r2SCAN gives an O atom (bonded to 1 In, 1 Ga and 2 Zn at 1.89 to 2.17 Å) in amorphous indium gallium zinc oxide with an atomic ratio of In:Ga:Zn = 2:1:3 (undefected host, quenched structure no. 6) (remark: such values missed their lab check; a learned potential made the glass) a quadrupole coupling C_Q of ¹⁷O of 1.69 MHz and a field-gradient asymmetry η of 0.45. r2SCAN gives an O atom (of a hydroxyl; neighbours In at 2.28 Å (which has 7 O), In at 2.35 Å (6 O), In at 2.58 Å (4 O); H at 0.967 Å; 0.97 Å from the defect) at interstitial H (charge -1; as a hydroxyl; nearest metals In at 2.6 Å, In at 2.7 Å, In at 2.7 Å, In at 2.9 Å and In at 2.9 Å) in amorphous form of In2O3 (remark: such values missed their lab check; a learned potential made the glass; metals trap two of the electrons, and in HSE06 such forms are almost never as stable as charge +1; includes a lasting rearrangement of the glass) a quadrupole coupling C_Q of ¹⁷O of -6.71 MHz and a field-gradient asymmetry η of 0.45. HSE06 on r2SCAN geometries predicts that an O atom (bonded to 2 In and 1 Ga at 1.98 to 2.16 Å) in amorphous In-Ga oxide (In:Ga = 2:1) (defect-free, quenched sample 4) (remark: such values missed their lab check; a learned potential made the glass) has a quadrupole coupling C_Q of ¹⁷O of 4.69 MHz. LAK on r2SCAN geometries predicts that an O atom (bonded to 1 In and 3 Zn; 2.89 Å from the defect) at an O vacancy (charge +2; the missing O was bonded to 2 In and 2 Zn; nearest metals Zn at 2.0 Å, In at 2.4 Å, Zn at 2.6 Å, In at 2.9 Å and Zn at 3.3 Å) in amorphous In-Zn oxide (In:Zn = 1:5) (remark: such values missed their lab check; a learned potential made the glass) has a quadrupole coupling C_Q of ¹⁷O of -2.94 MHz. r2SCAN gives an O atom (bonded to 3 In at 2.10 to 2.12 Å) in amorphous InZnO_x (In/Zn = 5/1) (undefected host, quenched structure no. 6) (remark: such values missed their lab check; a learned potential made the glass) a quadrupole coupling C_Q of ¹⁷O of 4.86 MHz and a field-gradient asymmetry η of 0.61. LAK on r2SCAN geometries predicts that an O atom (bonded to 2 Ga and 1 Zn; to 3 Ga and 1 Zn without the defect; 3.06 Å from the defect) at an O vacancy (charge +2; the missing O was bonded to 2 Ga and 1 Zn; nearest metals Ga at 2.1 Å, Zn at 2.1 Å, Ga at 2.5 Å, Zn at 2.8 Å and Ga at 3.1 Å) in amorphous Ga-Zn oxide (Ga:Zn = 2:1) (remark: such values missed their lab check; a learned potential made the glass; includes a lasting rearrangement of the glass) has a quadrupole coupling C_Q of ¹⁷O of 4.00 MHz. LAK on r2SCAN geometries gives an O atom (bonded to 1 In, 1 Ga and 1 Zn; 2.78 Å from the defect) at an O vacancy (charge +2; the missing O was bonded to 1 Ga and 3 Zn; nearest metals Zn at 2.4 Å, Zn at 2.5 Å, Zn at 2.6 Å, Ga at 2.7 Å and In at 3.1 Å) in amorphous In-Ga-Zn oxide (In:Ga:Zn = 3:2:1) (remark: such values missed their lab check; a learned potential made the glass) a quadrupole coupling C_Q of ¹⁷O of 2.88 MHz. HSE06 on r2SCAN geometries predicts that an O atom (bonded to 3 In; 3.09 Å from the defect) at interstitial H (charge -1; as a hydroxyl; nearest metals Zn at 2.3 Å, Ga at 2.6 Å, In at 2.7 Å, In at 2.7 Å and In at 2.8 Å) in amorphous indium gallium zinc oxide with an atomic ratio of In:Ga:Zn = 1:2:1 (remark: such values missed their lab check; a learned potential made the glass; metals trap two of the electrons, and in HSE06 such forms are almost never as stable as charge +1; includes a lasting rearrangement of the glass) has a quadrupole coupling C_Q of ¹⁷O of 4.88 MHz. LAK on r2SCAN geometries predicts that an O atom (bonded to 3 In and 1 Zn; 3.43 Å from the defect) at an O vacancy holding two H (charge 0; as two H on metals; the missing O was bonded to 4 In; nearest metals In at 2.1 Å, In at 2.3 Å, In at 2.4 Å, In at 2.8 Å and Zn at 3.7 Å) in amorphous InZnO_x (In/Zn = 2/1) (remark: such values missed their lab check; a learned potential made the glass) has a quadrupole coupling C_Q of ¹⁷O of 2.78 MHz. HSE06 on r2SCAN geometries gives an O atom (bonded to 2 In and 2 Zn; 2.66 Å from the defect) at interstitial H (charge +1; as a hydroxyl; nearest metals Zn at 2.5 Å, Zn at 2.5 Å, In at 2.7 Å, In at 3.0 Å and In at 3.0 Å) in amorphous InZnO_x (In/Zn = 1/1) (remark: such values missed their lab check; a learned potential made the glass) a quadrupole coupling C_Q of ¹⁷O of -2.55 MHz. r2SCAN predicts that an O atom (bonded to 3 Ga at 1.85 to 1.89 Å) (the 3rd highest in coupling of 4 such) in amorphous GaZnO_x (Ga/Zn = 5/1) (undefected host, quenched structure no. 8) (remark: such values missed their lab check; a learned potential made the glass) has a quadrupole coupling C_Q of ¹⁷O of 5.73 MHz and a field-gradient asymmetry η of 0.17. HSE06 on r2SCAN geometries predicts that an O atom (bonded to 2 In and 2 Zn; 3.13 Å from the defect) at an O vacancy (charge 0; the missing O was bonded to 3 In and 1 Zn; nearest metals In at 2.0 Å, In at 2.1 Å, Zn at 2.5 Å, In at 2.7 Å and Zn at 2.9 Å) in amorphous indium gallium zinc oxide with an atomic ratio of In:Ga:Zn = 3:1:1 (remark: such values missed their lab check; a learned potential made the glass; it may ionize in a larger cell) has a quadrupole coupling C_Q of ¹⁷O of -2.40 MHz. r2SCAN gives an O atom (bonded to 3 Ga; 3.50 Å from the defect) at an O vacancy holding one H (charge -1; as H on metal; the missing O was bonded to 1 In and 2 Ga; nearest metals In at 1.8 Å, Ga at 2.0 Å, Ga at 2.2 Å, Ga at 3.3 Å and Ga at 3.5 Å) in amorphous In-Ga oxide (In:Ga = 1:5) (remark: such values missed their lab check; a learned potential made the glass; metals trap two of the electrons, and in HSE06 such forms are almost never as stable as charge +1) a quadrupole coupling C_Q of ¹⁷O of 5.57 MHz and a field-gradient asymmetry η of 0.47. LAK on r2SCAN geometries gives an O atom (bonded to 1 In and 2 Ga; 3.28 Å from the defect) at interstitial H (charge -1; as a hydroxyl; nearest metals Ga at 2.3 Å, Ga at 2.6 Å, In at 2.6 Å, In at 2.9 Å and Ga at 3.1 Å) in amorphous InGaO_x (In/Ga = 1/1) (remark: such values missed their lab check; a learned potential made the glass; metals trap two of the electrons, and in HSE06 such forms are almost never as stable as charge +1; includes a lasting rearrangement of the glass) a quadrupole coupling C_Q of ¹⁷O of 6.05 MHz. r2SCAN predicts that an O atom (bonded to 4 In; 2.83 Å from the defect) at an O vacancy (charge +2; the missing O was bonded to 3 In and 1 Ga; nearest metals In at 2.2 Å, Ga at 2.2 Å, In at 2.3 Å, In at 2.5 Å and In at 3.3 Å) in amorphous InGaO_x (In/Ga = 3/1) (remark: such values missed their lab check; a learned potential made the glass; the structure isn't a minimum in HSE06) has a quadrupole coupling C_Q of ¹⁷O of 2.21 MHz and a field-gradient asymmetry η of 0.83. HSE06 on r2SCAN geometries gives an O atom (bonded to 1 Ga and 2 Zn at 1.80 to 1.98 Å) in amorphous In-Ga-Zn oxide (In:Ga:Zn = 2:1:2) (defect-free, quenched sample 6) (remark: such values missed their lab check; a learned potential made the glass) a quadrupole coupling C_Q of ¹⁷O of 5.35 MHz.